{"compound": "triclinic Ba7SrAl16O32", "space_group": "P1", "method": "DFT-r2SCAN", "bulk modulus B0 [GPa]": 91}